Simulation summary

[DFT (r2SCAN)] ordered TiTa0.5Nb0.5Cu4 [C2/m], biaxial ε_∥ = +1%, (010) plane: lowest optical phonon at the zone centre (negative if imaginary) = 81.10 cm⁻¹
[DFT (r2SCAN)] Ti2ZrMo2 [R-3m]: density = 7.223 g/cm³, mean distance to the nearest neighbour = 2.675 Å, lattice constant a = 4.588 Å, lattice constant c = 14.33 Å, mean distance from the Zr site to its 14 nearest neighbours = 3.026 Å
[DFT (PBEsol)] dhcp Pd [P63/mmc], +0.8% [11-20] uniaxial strain (remark: without LO-TO splitting): highest zone-center phonon = 230 cm-1
[DFT (r2SCAN)] CoFe3Ca2Si4 [C222] (remark: doubtful): magnetic moment = 0.51 μB/atom